Simulation summary

PBEsol run on SrZn2Y (Fm-3m) (remark: doubtful: two programs disagree under PBEsol) finished: electron-phonon coupling constant λ = 0.494
PBEsol run on L12 PtPd3 (Pm-3m) finished: electron-phonon coupling constant λ = 0.374, electron mean free path λ (300 K) = 6.867 nm
r2SCAN run on W2TiTa (#225) finished: electron-phonon coupling constant λ = 0.753, electron mean free path λ (300 K) = 4.417 nm
r2SCAN run on HfCu4Zn (F-43m) (remark: doubtful) finished: electron-phonon coupling constant λ = 0.105, electron mean free path λ (300 K) = 24.68 nm
r2SCAN run on TaMoCo2 (Pmmm) finished: electron-phonon coupling constant λ = 0.728, electron mean free path λ (300 K) = 4.772 nm
PBEsol run on VAl2 (Cmmm), on the lattice of TiAl2 finished: electron-phonon coupling constant λ = 0.441, electron mean free path λ (300 K) = 3.114 nm
r2SCAN run on VTaGe (#69), in the unit cell of TaNbGe finished: electron-phonon coupling constant λ = 0.647, electron mean free path λ (300 K) = 2.272 nm
r2SCAN run on Al2Mo (#59) finished: electron-phonon coupling constant λ = 0.326, electron mean free path λ (300 K) = 12.11 nm
r2SCAN run on Pt2Sc2Mg (#71) finished: electron-phonon coupling constant λ = 0.518, electron mean free path λ (300 K) = 4.038 nm
r2SCAN run on Mo2W (#65) finished: electron-phonon coupling constant λ = 0.362, electron mean free path λ (300 K) = 13.48 nm
r2SCAN run on InTi3B4 (#47) finished: electron-phonon coupling constant λ = 0.331, electron mean free path λ (300 K) = 6.801 nm
PBEsol run on ZnPtTi (#63), in the unit cell of HfPtZn finished: electron-phonon coupling constant λ = 0.827, electron mean free path λ (300 K) = 2.637 nm
r2SCAN run on ordered Zr0.5Ti0.5TaSi (#8) finished: electron-phonon coupling constant λ = 0.376, electron mean free path λ (300 K) = 5.078 nm
PBEsol run on Ta3Ru (Pm-3n) finished: electron-phonon coupling constant λ = 0.394, electron mean free path λ (300 K) = 5.317 nm
PBEsol run on Al2NiY (#63) finished: electron-phonon coupling constant λ = 0.258, electron mean free path λ (300 K) = 8.306 nm
r2SCAN run on PtSbTe (Pmn21) finished: electron-phonon coupling constant λ = 0.509, electron mean free path λ (300 K) = 5.935 nm